Calculations on Fe5Si in P-3m1 with PET-OMat-S (machine-learned potential) yield an average volume per atom of 11 Å^3/atom.

With vdW-DF-C09, we obtain for hexagonal BaSn in #194 (lattice fixed to that of BaBi) a mean Fermi speed of 2.653 10⁵ m/s.